Computed values

At the RPBE level, hcp Li shows a density of states within about 0.2 eV of the Fermi level of 0.493 states/eV per atom and a mean Fermi velocity of 7.909 10⁵ m/s.